DFT results

PdRu$_3$Sc$_4$ (space group I4/mmm, no. 139)
functional: PET-MAD-S 1.6 (machine-learned potential)
shear modulus (Hill average): 60.60 GPa
Young's modulus (Hill average): 156.2 GPa
highest zone-centre vibration of the computed cell: 308.8 cm⁻¹
energy relative to the P4/mmm order: -1.976 meV/atom
Poisson's ratio (Hill average): 0.289
longitudinal speed of sound in a polycrystal: 5.260 km/s

Sr8TiRuO12 (space group R-3)
functional: MACE-MPA-0 (machine-learned potential)
shear modulus (Hill average): 47.61 GPa
Young's modulus (Hill average): 122.1 GPa
elastic constant C11: 150.1 GPa
elastic constant C12: 66.18 GPa
elastic constant C13: 51.95 GPa
elastic constant C33: 206.0 GPa

Ru$_8$Ge (space group I4/mmm, no. 139)
functional: PET-OMat-S (machine-learned potential)
shear modulus (Hill average): 117.4 GPa
Young's modulus (Hill average): 306.2 GPa
elastic constant C11: 393.9 GPa
elastic constant C12: 204.2 GPa
elastic constant C13: 184.4 GPa
elastic constant C33: 409.3 GPa

CaOF (space group C2/m, no. 12)
functional: optPBE-vdW
shear modulus (Hill average): 40.65 GPa
Young's modulus (Hill average): 105.3 GPa
Poisson's ratio (Hill average): 0.296
longitudinal speed of sound in a polycrystal: 6.760 km/s
transverse speed of sound in a polycrystal: 3.640 km/s